[r2SCAN ΔSCF on r2SCAN+rVV10 geometries] p(2×2) asymmetric-dimer reconstruction of clean Si(100), surface Si atom (bonded to 3 Si, and to C of the adsorbate; 0.4 Å below the adsorbate-free surface's top heavy atom; one of 2 alike) beside intact adsorbed C2H2, θ = 0.85 nm⁻²: Si 2p3/2 BE (vs. E_vac of the adsorbate-free surface, one-point calibration to experiment) = 104.12 eV, Si 2p3/2 BE shift from the substrate signal = -0.12 eV, initial-state Si 2p3/2 chemical shift referenced to the substrate signal = -0.28 eV, Si 2p3/2 final-state shift vs. the substrate line = 0.16 eV
[r2SCAN ΔSCF on r2SCAN+rVV10 geometries] amorphous SiO2 after drying, with 1.4 free OH/nm² and exposed, strained Si centers, surface Si atom (bonded to 4 O, and to O of the adsorbate; 1.5 Å below the adsorbate-free surface's top heavy atom) beside intact adsorbed acetone, θ = 0.69 nm⁻² (remark: its lab check passed, but had no case like this; one small patch, and a learned potential made the glass; the surface is metastable, as it has a lower form; at best metastable, as a reacted form is lower): Si 2p3/2 BE (vs. E_vac of the adsorbate-free surface, one-point calibration to experiment) = 109.49 eV, Si 2p3/2 BE shift from the substrate signal = 0.68 eV, initial-state Si 2p3/2 chemical shift referenced to the substrate signal = 0.91 eV, Si 2p3/2 final-state shift vs. the substrate line = -0.23 eV